According to HSE06, near-interface oxygen vacancy in a-Y<sub>2</sub>O<sub>3</sub>/a-SiO<sub>2</sub> (d = 0.2 Å from interface 1 into a-SiO<sub>2</sub>, first shell 2 Si / 1 Y) (remark: one site in one model; not converged with the cell's size; this method missed its lab check) has an effective correlation energy U_eff at charge state +1 of -1.52 eV.
At the HSE06 level, a vacant N site near the interface of Si<sub>3</sub>N<sub>4</sub> on both polar faces of GaN (a-Si<sub>3</sub>N<sub>4</sub>/GaN(000-1) N-face, interface 2, 1.8 Å into the a-Si<sub>3</sub>N<sub>4</sub>, site bonded to 3 Si) (remark: one site in one model; this method missed its lab check) shows an effective correlation energy U_eff at charge state +2 of 0.58 eV, an effective correlation energy U_eff at charge state +1 of 1.43 eV and an effective correlation energy U_eff at charge state 0 of -1.34 eV.
At the HSE06+D3(BJ) level, interstitial oxygen near the interface between amorphous HfO<sub>2</sub> and monolayer MoS<sub>2</sub> (0.1 Å into the monolayer MoS2 from interface 1, bonded to 1 S at charge 0, bonded to 1 H + 1 Hf at charge -2) (remark: one site in one model; the defect moves or rebonds away from this site; this method missed its lab check) shows an effective correlation energy U_eff at charge state -1 of -0.93 eV.
At the TASK level, gallium vacancy near the heterointerface of pseudomorphic Al<sub>0.25</sub>Ga<sub>0.75</sub>N grown on GaN(0001) (d = 1.0 Å from interface 1 into GaN, (0001) Ga-face of GaN abutting Al<sub>0.25</sub>Ga<sub>0.75</sub>N, NN: 4 N) (remark: one site in one model; the defect moves or rebonds away from this site; a broken-symmetry spin state; the same calculation in HSE06 missed its lab check) shows an effective correlation energy U_eff at charge state +2 of -0.90 eV and an effective correlation energy U_eff at charge state +1 of 0.47 eV.
According to r2SCAN, N on O's site near the interface of amorphous HfO2 on amorphous InGa3Zn2O8 (6.4 Å into the amorphous InGa3Zn2O8 from interface 1, at a site bonded to 2 Ga + 1 In) (remark: one site in one model; the same calculation in HSE06 missed its lab check) has an effective correlation energy U_eff at charge state 0 of 0.43 eV.
According to DD-PBE0, nitrogen substituting for oxygen in amorphous gallium zinc oxide with Ga:Zn = 2:1 (mean value over the sites) (remark: a learned potential made the glass; not checked against measurements, and a related check on crystals missed; a single hole may be bound too weakly) has an effective U of the defect of 0.19 eV.
According to HSE06, N on O's site in amorphous In-Ga oxide (In:Ga = 1:5) (mean over 6 sites with 1 In + 2 Ga around the replaced O) (remark: a learned potential made the glass; not checked against measurements, and a related check on crystals missed; a single hole may be bound too weakly) has an effective U of the defect of 0.28 eV.
At the HSE06 level, interstitial O in amorphous In-Zn oxide (In:Zn = 1:3) (at a site where it rests at charge 0 as a peroxide ion, with O bonded to Zn at 1.98 Å, Zn at 2.04 Å, Zn at 2.42 Å, and O bonded to Zn at 1.98 Å, Zn at 2.04 Å) (remark: a learned potential made the glass; not checked against measurements, and a related check on crystals missed; a single hole may be bound too weakly; one site in one model; includes a lasting rearrangement of the glass) shows an effective U of the defect of -1.05 eV.
According to HSE06, O_i point defect near the interface of a-SiO<sub>2</sub> on a-InGaZnO<sub>4</sub> (within amorphous InGaZnO<sub>4</sub> at 5.7 Å from interface 1, bonding changes from 1 In + 1 O + 1 Zn at charge +2 to 2 Ga + 1 In + 1 Zn at charge -2) (remark: one site in one model; the defect moves or rebonds away from this site; its depth differs with its charge; this method missed its lab check) has an effective correlation energy U_eff at charge state 0 of 1.32 eV.
According to TASK, interstitial H near the interface of Al2O3 on 4H-SiC(0001) (0.4 Å into the amorphous Al2O3 from interface 2, the C face, (000-1), of 4H-SiC against Al2O3, bonded to 1 C at charge +1, bonded to 1 C at charge -1) (remark: one site in one model; includes a wider rearrangement of the stack; the H stays a proton, with its electrons on the stack's own atoms; the same calculation in HSE06 missed its lab check) has an effective correlation energy U_eff at charge state 0 of -4.00 eV.
According to r2SCAN, Ga_Al near the Al<sub>2</sub>O<sub>3</sub>/GaN(0001) interface (a-Al<sub>2</sub>O<sub>3</sub>/GaN(0001) Ga-face, interface 1, 4.8 Å into the a-Al<sub>2</sub>O<sub>3</sub>, site bonded to 4 O) (remark: one site in one model; the same calculation in HSE06 missed its lab check) has an effective correlation energy U_eff at charge state -1 of -0.73 eV.
At the TASK level, N_O near the Al<sub>2</sub>O<sub>3</sub>/Al<sub>0.25</sub>Ga<sub>0.75</sub>N(0001) interface (a-Al<sub>2</sub>O<sub>3</sub>/Al<sub>0.25</sub>Ga<sub>0.75</sub>N(0001) Ga-face, interface 1, 4.7 Å into the a-Al<sub>2</sub>O<sub>3</sub>, site bonded to 3 Al) (remark: one site in one model; includes a wider rearrangement of the stack; the same calculation in HSE06 missed its lab check) shows an effective correlation energy U_eff at charge state +2 of 1.67 eV, an effective correlation energy U_eff at charge state +1 of -1.01 eV and an effective correlation energy U_eff at charge state 0 of 0.93 eV.
According to r2SCAN, Zn on Hf's site near the interface of amorphous HfO2 on amorphous In3GaZn2O8 (1.7 Å into the amorphous HfO2 from interface 2, at a site bonded to 6 O) (remark: one site in one model; involves a charge at which the stack's own anions bond to each other; the same calculation in HSE06 missed its lab check) has an effective correlation energy U_eff at charge state 0 of 0.70 eV.
At the r2SCAN level, H_i near SiO<sub>2</sub> on polar-face 4H-SiC (model 3) (1.4 Å into a-SiO<sub>2</sub> from interface 1 (Si-face 4H-SiC(0001)/SiO<sub>2</sub>), coordinated by 1 C in charge state +1, by 1 C in charge state -1) (remark: one site in one model; its rebonding leaves an atom further out short of a bond; the same calculation in HSE06 missed its lab check) shows an effective correlation energy U_eff at charge state 0 of 1.02 eV.
At the r2SCAN level, As_Ga near the HfO<sub>2</sub>/GaAs(110) interface (GaAs side of interface 2 (lower (110) face, against HfO<sub>2</sub>), 1.1 Å deep, coordinated by 3 As + 1 O) (remark: one site in one model; the same calculation in HSE06 missed its lab check) shows an effective correlation energy U_eff at charge state +1 of -0.22 eV.
At the HSE06 level, a Ga vacancy near the Al<sub>2</sub>SiO<sub>5</sub>/GaN(0001) interface (d = 3.5 Å from interface 1 into GaN, (0001) Ga-face of GaN abutting Al<sub>2</sub>SiO<sub>5</sub>, NN: 4 N) (remark: one site in one model; the defect moves or rebonds away from this site; includes a wider rearrangement of the stack; not converged with the cell's size; this method missed its lab check) shows an effective correlation energy U_eff at charge state +2 of 0.71 eV and an effective correlation energy U_eff at charge state +1 of 0.01 eV.
At the HSE06 (relaxed in HSE06) level, self-trapped holes (a peroxide at charge +2) in amorphous In-Ga-Zn oxide (In:Ga:Zn = 5:1:3) (on atoms within a few Å of an O site at the top of the valence band, originally bonded to Zn at 1.89 Å, In at 2.07 Å, In at 2.24 Å, In at 2.24 Å) (remark: a learned potential made the glass; not checked against measurements, and a related check on crystals missed; one site in one model; the glass itself moved as HSE06 relaxed it) shows an effective U of the defect of -0.22 eV.
At the r2SCAN level, a Si vacancy near the interface of Si2N2O on Si(001) (0.9 Å into the Si from interface 1, at a site bonded to 2 N + 2 Si) (remark: one site in one model; a nearby site is lower; a lower state of another sort isn't counted; includes a wider rearrangement of the stack; the carrier is trapped on other atoms nearby; its rebonding leaves an atom further out short of a bond; the same calculation in HSE06 missed its lab check) shows an effective correlation energy U_eff at charge state +1 of 0.34 eV, an effective correlation energy U_eff at charge state 0 of 0.47 eV and an effective correlation energy U_eff at charge state -1 of 0.25 eV.
According to HSE06, O_i point defect near the interface of a-HfO<sub>2</sub> on a-In<sub>2</sub>O<sub>3</sub> (1.7 Å into the amorphous HfO2 from interface 2, bonded to 2 In + 1 O at charge +2, bonded to 2 Hf + 1 In at charge -2) (remark: one site in one model; the defect moves or rebonds away from this site; not converged with the cell's size; its depth differs with its charge; this method missed its lab check) has an effective correlation energy U_eff at charge state 0 of 0.64 eV.
According to HSE06, O interstitial in amorphous In-Zn-O (In:Zn = 5:1) (at the position where it settles into a peroxide moiety at charge 0, one O threefold coordinated by In at 2.19, 2.20 and 2.64 Å, the other twofold at 2.13 and 2.29 Å) (remark: a learned potential made the glass; not checked against measurements, and a related check on crystals missed; a single hole may be bound too weakly; one site in one model; includes a lasting rearrangement of the glass; a lower form of another sort isn't counted) has an effective U of the defect of -0.86 eV.
At the TASK level, interstitial H near the interface of Si3N4 on the polar faces of Al0.25Ga0.75N (5.7 Å into the amorphous Si3N4 from interface 2, the N face, (000-1), of Al0.25Ga0.75N against Si3N4, bonded to 1 N at charge +1, bonded to 1 Si at charge -1) (remark: one site in one model; its rebonding leaves an atom further out short of a bond; the defect moves or rebonds away from this site; the H stays a proton, with its electrons on the stack's own atoms; its depth differs with its charge; the same calculation in HSE06 missed its lab check) shows an effective correlation energy U_eff at charge state 0 of -4.06 eV.
According to HSE06, interstitial O in amorphous In-Ga-Zn oxide (In:Ga:Zn = 4:2:3) (at a site where it rests at charge 0 as a peroxide ion, with O bonded to Zn at 1.91 Å, In at 2.18 Å, and O bonded to In at 2.22 Å, In at 2.28 Å, In at 2.31 Å) (remark: a learned potential made the glass; not checked against measurements, and a related check on crystals missed; a single hole may be bound too weakly; one site in one model; a lower form of another sort isn't counted) has an effective U of the defect of -0.66 eV.
At the HISS level, gallium vacancy near the heterointerface of pseudomorphic In<sub>0.5</sub>Ga<sub>0.5</sub>As grown on InP(001) (interface 1, 8.1 Å into In<sub>0.5</sub>Ga<sub>0.5</sub>As, 4×As coordination) (remark: one site in one model; the defect moves or rebonds away from this site; not converged with the cell's size; the same calculation in HSE06 missed its lab check) shows an effective correlation energy U_eff at charge state +2 of -0.78 eV and an effective correlation energy U_eff at charge state +1 of 1.55 eV.
According to TASK, the N_O defect near the interface of SiO<sub>2</sub> with the polar faces of GaN (a-SiO<sub>2</sub>/GaN(000-1) N-face, interface 2, 2.6 Å into the a-SiO<sub>2</sub>, site bonded to 2 Si) (remark: one site in one model; includes a wider rearrangement of the stack; not converged with the cell's size; the same calculation in HSE06 missed its lab check) has an effective correlation energy U_eff at charge state +2 of -0.12 eV and an effective correlation energy U_eff at charge state +1 of 0.26 eV.
According to HSE06, a regular Si atom (as a self-trapping site) near the interface of monoclinic HfO2(001) on amorphous SiO2 (0.6 Å from interface 1 in a-SiO<sub>2</sub>, coordinated by 4 O) (remark: one site in one model; the carrier is trapped on other atoms nearby; involves a charge at which the stack's own anions bond to each other; this method missed its lab check) has an effective correlation energy U_eff at charge state +1 of -0.35 eV.
According to HSE06, O-vacancy defect near the interface between HfO<sub>2</sub> and Ge(001) (0.4 Å into the amorphous HfO2 from interface 1, the upper (001) face of Ge against HfO2, at a site bonded to 2 Ge + 1 Hf) (remark: one site in one model; includes a wider rearrangement of the stack; the carrier is trapped on other atoms nearby; this method missed its lab check) has an effective correlation energy U_eff at charge state 0 of 1.24 eV.
According to TASK, the Ti interstitial near the SiO<sub>2</sub>/Si(001) interface (model 2) (1.0 Å into the Si from interface 1, bonded to 3 O + 1 Si at charge +2, bonded to 3 O + 1 Si at charge -1) (remark: one site in one model; not converged with the cell's size) has an effective correlation energy U_eff at charge state +1 of 1.57 eV.
At the r2SCAN level, interstitial O near the Ge(001)/Al<sub>2</sub>O<sub>3</sub> interface (0.1 Å into the amorphous Al2O3 from interface 2, the lower (001) face of Ge against Al2O3, bonded to 1 Al + 2 Ge at charge 0, bonded to 2 Ge at charge -2) (remark: one site in one model; includes a wider rearrangement of the stack; its rebonding leaves an atom further out short of a bond; the defect moves or rebonds away from this site; not converged with the cell's size; the same calculation in HSE06 missed its lab check) shows an effective correlation energy U_eff at charge state -1 of -1.22 eV.
At the HISS level, interstitial O near the interface of orthorhombic Hf0.5Zr0.5O2(100) on amorphous SiO2 (1.3 Å into the amorphous SiO2 from interface 1, bonded to 1 O + 1 Si at charge 0, bonded to 1 Hf + 1 Si at charge -2) (remark: one site in one model; the same calculation in HSE06 missed its lab check) shows an effective correlation energy U_eff at charge state -1 of -1.29 eV.
At the HSE06 level, O_i point defect near the interface of a-Al<sub>2</sub>O<sub>3</sub> on a-InGa<sub>3</sub>Zn<sub>2</sub>O<sub>8</sub> (0.2 Å from interface 1 in a-InGa<sub>3</sub>Zn<sub>2</sub>O<sub>8</sub>, bonded to 1 O for q = +2 and to 2 Ga + 2 Zn for q = -2) (remark: one site in one model; the defect moves or rebonds away from this site; its depth differs with its charge; this method missed its lab check) shows an effective correlation energy U_eff at charge state -1 of -0.31 eV.
At the HSE06 (relaxed in HSE06) level, interstitial oxygen in amorphous In<sub>2</sub>O<sub>3</sub> (at the position where it settles into a peroxide moiety at charge 0, one O threefold coordinated by In at 2.17, 2.46 and 2.46 Å, the other twofold at 2.12 and 2.22 Å) (remark: a learned potential made the glass; not checked against measurements, and a related check on crystals missed; one site in one model; may include the glass's own relaxation; includes a lasting rearrangement of the glass) shows an effective U of the defect of -0.54 eV.
At the HISS level, Hf-for-Si substitution near the HfO<sub>2</sub>/Si(001) interface (2.7 Å into the Si from interface 2, the lower (001) face of Si against HfO2, at a site bonded to 4 Si) (remark: one site in one model; not converged with the cell's size) shows an effective correlation energy U_eff at charge state 0 of 1.60 eV.